Computed values

Sr-Sc-In-Ga compound Sr4Sc4InGa3 (space group I4mm)
functional: DFT-HSE06
volume: 29.9 A^3/atom

CuAlCOCl4 (space group P-1), +0.5% uniaxial strain along [100]
functional: r2SCAN+D3(BJ)
remark: without LO-TO splitting
highest optical phonon frequency at Γ: 2166 1/cm

pyrite-type SiN2, -2% [111] uniaxial strain
functional: N12
ε(0): 10.9

Ti6AlGaC2 (space group Fm-3m)
functional: DFT-HSE06
theoretical VBM–CBM gap: 0.00 eV

AgAuGa2Se4 (silver gold gallium selenide) (space group P2/m)
functional: PBEsol+D3
longitudinal sound velocity vl (polycrystalline): 2.054 km s⁻¹
isotropic aggregate VS: 1.040 km s⁻¹
Debye temperature from elastic constants: 115.4 K

CdZn3S3Se (space group R3m)
functional: DFT (LDA)
lowest zone-center optical phonon frequency (negative if imaginary): 42.26 1/cm

Al3P2As (space group P3m1)
functional: r2SCANh
theoretical VBM–CBM gap: 2.18 eV

Ti3AlC (titanium aluminum carbide) (space group Pm-3m), -1.2% equibiaxial strain in (001)
functional: PET-MAD-S 1.6 (machine-learned potential)
remark: without LO-TO splitting
highest optical phonon frequency at Γ: 710 1/cm

Bi2O2Se (space group I4/mmm), uniaxial strain ∥ [100]: +1%, transverse dimensions constant
functional: r2SCAN+D3(BJ)
strain energy: 0.963 meV per atom
uniaxial tensile stress (negative in compression): 1.682 GPa

Ba2Ga4TeSe7 (space group Pm)
functional: DFT-PBEsol
ΔHf: -1.04 eV atom⁻¹

Mn-Co-Ru-Sn compound Mn2CoRu3Sn2 (space group Fmmm)
functional: DFT-PBEsol
magnetic moment per atom: 0.90 μ_B/atom

LiBiH6 (space group P312)
functional: DFT-HSE06
bulk modulus B: 17 GPa

Co2Si (cobalt silicide) (space group Fm-3m), +2% equibiaxial strain in (001)
functional: DFT-PBEsol
magnetic moment per atom: 0.19 μ_B/atom

PtRhAl2 (space group I-4m2)
functional: SevenNet-l3i5 (machine-learned potential)
volume: 14.4 A^3/atom

Sc2InAl2N5 (scandium indium aluminum nitride) (space group I4mm)
functional: HSEsol
theoretical smallest direct gap: 1.810 eV
harmonic mean of the directional hole effective masses: 0.505 m_e

Cu2CdSiSTe2Se (space group Cm), +3.6% shear strain between [100] and [010]
functional: AM05
strain energy: 1.404 meV per atom
shear stress: 0.516 GPa

YTiN (yttrium titanium nitride) (space group P4/nmm)
functional: DFT-PBEsol
lowest zone-center optical phonon frequency (negative if imaginary): 144.2 1/cm

Nb2Pd3 (space group Immm), +3% uniaxial strain along [010], other dimensions held
functional: DFT-PBEsol
lowest zone-center optical phonon frequency (negative if imaginary): 80.31 1/cm

Ti2W2C3 (titanium tungsten carbide) (space group C2/m)
functional: DFT-r2SCAN
remark: without LO-TO splitting
highest optical phonon frequency at Γ: 758 1/cm

Be2STe (space group I-42d)
functional: GAM
C13: 42.04 GPa
C33: 116.3 GPa
C44: 60.57 GPa
isotropic Poisson ratio (VRH): 0.201
longitudinal sound velocity vl (polycrystalline): 5.807 km s⁻¹
isotropic aggregate VS: 3.554 km s⁻¹

Mg3N2 (magnesium nitride) (space group P63/mmc), -1.5% equibiaxial strain in (0001)
functional: DFT-r2SCAN
strain energy: 5.394 meV per atom
average in-plane stress (tensile positive): -4.750 GPa

La4NiPt3Si4 (space group C2), at 0.5 GPa
functional: DFT-r2SCAN
d_max from Pt to its first coordination shell: 2.482 Å
ΔV/V: -0.457 %

K6O2Te (space group P-31m), on the lattice of K6O2Se
functional: SevenNet-l3i5 (machine-learned potential)
lowest zone-center optical phonon frequency (negative if imaginary): 25.16 1/cm

Ba-Sr-Zn-In compound BaSr3Zn4In4 (space group Pm)
functional: PET-OMat-S (machine-learned potential)
volume: 28.1 A^3/atom